Formula & Space group & Theory & Result \\
\hline
Ba2CaIn2As4 & C2/m & r2SCAN+rVV10 & density of states effective mass for electrons 0.40 mₑ; effective density of states for electrons at T = 300 K 6.3e+18 cm^-3; energy difference between the first and second conduction bands 0.58 eV; mh 0.69 mₑ; valence-band density-of-states effective mass 1.9 mₑ; effective density of states at the valence band edge at 300 K 6.4e+19 cm^-3 \\
LiClO4·H2O & C2/c & r2SCAN & density of states effective mass for electrons 0.66 mₑ; effective density of states for electrons at T = 300 K 1.4e+19 cm^-3; energy difference between the first and second conduction bands 0.87 eV; mh 8.7 mₑ; valence-band density-of-states effective mass 13 mₑ; effective density of states at the valence band edge at 300 K 1.1e+21 cm^-3 \\
La2PtO2 & I4/mmm & r2SCAN & density of states effective mass for electrons 1.8 mₑ; effective density of states for electrons at T = 300 K 6.1e+19 cm^-3; energy difference between the first and second conduction bands 0.00 eV; mh 0.52 mₑ; valence-band density-of-states effective mass 1.8 mₑ; effective density of states at the valence band edge at 300 K 5.9e+19 cm^-3 \\
Rb2WCl6 & C2/m & r2SCAN+U+rVV10 & density of states effective mass for electrons 4.4 mₑ; effective density of states for electrons at T = 300 K 2.3e+20 cm^-3; E(next same-spin CB) − E(lowest CB) 0.91 eV; mh 4.7 mₑ; valence-band density-of-states effective mass 4.3 mₑ; effective density of states at the valence band edge at 300 K 2.3e+20 cm^-3 \\
Li₄MnSi₂S₇ & Cc, monoclinic & r2SCAN & density of states effective mass for electrons 12 mₑ; effective density of states for electrons at T = 300 K 1e+21 cm^-3; E(next same-spin CB) − E(lowest CB) 0.01 eV; mh 14 mₑ; valence-band density-of-states effective mass 10 mₑ; effective density of states at the valence band edge at 300 K 8.1e+20 cm^-3 \\
SmGdO₂Se & P3m1, trigonal & r2SCAN & density of states effective mass for electrons 1.2 mₑ; effective density of states for electrons at T = 300 K 3.3e+19 cm^-3; E(next same-spin CB) − E(lowest CB) 0.44 eV; mh 0.86 mₑ; valence-band density-of-states effective mass 2.0 mₑ; effective density of states at the valence band edge at 300 K 7.2e+19 cm^-3 \\
Ba₄Ce₃O₁₀ & I4/mmm, tetragonal & r2SCAN & density of states effective mass for electrons 43 mₑ; effective density of states for electrons at T = 300 K 7.1e+21 cm^-3; energy difference between the first and second conduction bands 0.00 eV; mh 4.7 mₑ; valence-band density-of-states effective mass 11 mₑ; effective density of states at the valence band edge at 300 K 8.6e+20 cm^-3 \\
KSc5Se8 & C2/m & r2SCAN+rVV10 & density of states effective mass for electrons 2.5 mₑ; effective density of states for electrons at T = 300 K 9.7e+19 cm^-3; energy difference between the first and second conduction bands 0.23 eV; mh 0.55 mₑ; valence-band density-of-states effective mass 0.74 mₑ; effective density of states at the valence band edge at 300 K 1.6e+19 cm^-3 \\